Calculated properties

## Co3Al8 in C2/m, neutral Al vacancy (site 4 of 4), 33-atom cell, Co-rich
DFT-LDA results
formation energy: -0.4 eV

## Hf2GeSiO8 in I-4, neutral point defect Vac_Hf (site 2 of 2), 24-atom simulation cell, with respect to the elemental phases
DFT (PBE) results
remark: doubtful: it includes the strain energy of another functional's geometry
formation energy: 17.5 eV

## In2GaAlSb4 in P1, neutral point defect Vac_Al, 32-atom simulation cell, with respect to the elemental phases
DFT (r2SCAN) results
formation energy: 2.8 eV

## BiSbSeTe2 in P-1, neutral Sb vacancy, 30-atom cell, from the pure elements
r2SCAN+D4 results
remark: doubtful: it includes the strain energy of another functional's geometry
formation energy: 2.3 eV

## WMo3Te8 in Imm2, neutral point defect Vac_Te (site 4 of 4), 24-atom simulation cell, with respect to the elemental phases
DFT (r2SCAN) results
remark: doubtful: it includes the strain energy of another functional's geometry
formation energy: 3.1 eV

## TaMo in R-3m, neutral point defect Mo_Ta (next to 2 Mo and 6 Ta), in the tantalum-rich limit, using a cell of 32 atoms
SevenNet-l3i5 (machine-learned potential) results
formation energy: 0.1 eV

## Ti3CN2 in C2/m, neutral point defect Vac_C, 30-atom simulation cell, with respect to the elemental phases
DFT (r2SCAN) results
remark: doubtful: it includes the strain energy of another functional's geometry
formation energy: 1.2 eV

## Cd5S3SeTe in Cm, neutral Se-on-S antisite (site 2 of 3), 30-atom cell, from the pure elements
DFT (PBEsol) results
formation energy: 0.1 eV

## Ag3Al5 in Amm2, neutral point defect Al_Ag (next to 4 Ag and 8 Al), in the aluminum-rich limit, using a cell of 32 atoms
MACE-MPA-0 (machine-learned potential) results
formation energy: 0.1 eV

## GeSi11 in Pmm2, neutral point defect H_i, in the silicon-rich limit, using a cell of 24 atoms
MACE-MPA-0 (machine-learned potential) results
formation energy: 1.0 eV

## wurtzite cadmium selenide in P6_3mc, neutral point defect F_i, in the cadmium-rich limit, using a cell of 36 atoms
PBE+D3(BJ) results
remark: doubtful: it includes the strain energy of another functional's geometry
formation energy: -1.5 eV

## SnCdTe2 in R-3m, neutral point defect Sn_i, 28-atom simulation cell, with respect to the elemental phases
PET-MAD-S 1.6 (machine-learned potential) results
formation energy: 1.6 eV

## KBa3Ru2O9 in P6_3/mmc, neutral point defect O_i, 30-atom simulation cell, with respect to the elemental phases
DFT (PBE) results
formation energy: 0.2 eV

## Cd2Zn2S3Se in Pm, neutral Se interstitial, 32-atom cell, from the pure elements
PET-MAD-S 1.6 (machine-learned potential) results
formation energy: 1.6 eV

## Cd3SSeTe in Imm2, neutral point defect Vac_Cd (next to 2 S and 2 Se), 30-atom simulation cell, with respect to the elemental phases
DFT (PBE) results
formation energy: 3.2 eV

## CsCl-type CaTl, neutral point defect Vac_Tl, in the thallium-rich limit, using a cell of 32 atoms
MACE-MPA-0 (machine-learned potential) results
formation energy: 1.1 eV